- Ti$_7$TaC$_8$ in No. 225: a learned potential, at 300 K with vibrations, on a structure that the potential relaxed and DFT didn't vibrationally corrected equilibrium volume at 300 K (machine learning interatomic potential) 10.24 A^3/atom